{"compound": "bare (001)-oriented monoclinic HfO2 surface", "system": "ordered monolayer of the carboxylic acid C8H8O2 (R-COOH → RCOO* + H*, R = benzyl, H* on a surface anion), grafting density 3.79 molecules/nm², 2 per simulation cell", "method": "rev-vdW-DF2", "remark": "includes a rearrangement of the surface", "mean number of surface anchoring bonds [per molecule]": 3, "average O(molecule)–Hf(surface) bond distance [angstrom]": 2.34}
{"compound": "bare Al(111)", "system": "ordered monolayer of the carboxylic acid C3H6O2 (R-COOH → RCOO* + ½ H2, R = ethyl), 3.63 molecules per nm², 1 per cell", "method": "rev-vdW-DF2", "mean number of surface anchoring bonds [per molecule]": 2, "average O(molecule)–Al(surface) bond distance [angstrom]": 1.92}
{"compound": "bare Pt(111)", "system": "ordered monolayer of the phosphonic acid C6H2F5O3P (R-PO(OH)2 → RPO3H* + ½ H2, R = pentafluorophenyl), 3.75 molecules per nm², 2 per cell", "method": "rev-vdW-DF2", "remark": "includes a rearrangement of the surface", "mean number of surface anchoring bonds [per molecule]": 2, "average O(molecule)–Pt(surface) bond distance [angstrom]": 2.22}
{"compound": "bare rutile TiO2(110)", "system": "ordered monolayer of the amine C6H7N (R-NH2 → RNH2*, R = phenyl), 2.61 molecules per nm², 1 per cell", "method": "rev-vdW-DF2", "remark": "sensitive to the slab's thickness", "mean number of surface anchoring bonds [per molecule]": 1, "adsorbate–surface N–Ti bond length [angstrom]": 2.32}
{"compound": "bare Ta(110) surface", "system": "ordered monolayer of the carboxylic acid C3H6O2 (R-COOH → RCOO* + ½ H2, R = ethyl), grafting density 4.35 molecules/nm², 1 per simulation cell", "method": "rev-vdW-DF2", "remark": "a carboxylate has bent over, and binds through its carbon too", "mean number of surface anchoring bonds [per molecule]": 9, "average O(molecule)–Ta(surface) bond distance [angstrom]": 2.32, "average C(molecule)–Ta(surface) bond distance [angstrom]": 2.51}
{"compound": "bare Ir(111) surface", "system": "ordered monolayer of the carboxylic acid C8H8O2 (R-COOH → RCOO* + ½ H2, R = benzyl), grafting density 3.93 molecules/nm², 2 per simulation cell", "method": "rev-vdW-DF2", "mean number of surface anchoring bonds [per molecule]": 2, "average O(molecule)–Ir(surface) bond distance [angstrom]": 2.09}
{"compound": "unmodified AlN (10-10) surface", "system": "ordered monolayer of the phosphonic acid C2H7O3P (R-PO(OH)2 → RPO3H* + H*, R = ethyl, H* on a surface anion), grafting density 4.32 molecules/nm², 2 per simulation cell", "method": "rev-vdW-DF2", "remark": "protons moved, so the layer isn't quite the equation's product; the molecules pull a cation off the surface, and may etch it", "mean number of surface anchoring bonds [per molecule]": 3, "average O(molecule)–Al(surface) bond distance [angstrom]": 1.84}
{"compound": "bare Cu(100) surface", "system": "ordered monolayer of the amine C6H7N (R-NH2 → RNH2*, R = phenyl), grafting density 5.26 molecules/nm², 2 per simulation cell", "method": "rev-vdW-DF2", "remark": "not every molecule is bonded to the surface", "mean number of surface anchoring bonds [per molecule]": 0.5, "adsorbate–surface N–Cu bond length [angstrom]": 2.22}